Calculated properties

According to r²SCAN+U, LiNbO3-type nickel titanate has a volumetric mass density of 5.08 g/cm^3 and an energy relative to the most stable decomposition products of 10 meV atom⁻¹. When NiTiO3 (R-3) is measured, the density is 5.08 g/cm³. According to r²SCAN, cobalt dihydride (CoH2) [Fm-3m] has a volumetric mass density of 6.06 g/cm^3, an energy relative to the most stable decomposition products of 148 meV atom⁻¹, an energy of cohesion of 2.98 eV/atom and a Fermi-level density of states of 0.35 per eV per atom. At the r²SCAN level, Li5Pd4Zn2Ga7 intermetallic [P-3m1] shows a volumetric mass density of 7.04 g/cm^3, an energy of cohesion of 3.07 eV/atom and a Fermi-level density of states of 0.282 per eV per atom. At the vdW-DF-cx level, S2Se2Tl2Zn [C2] shows a volumetric mass density of 6.40 g/cm^3.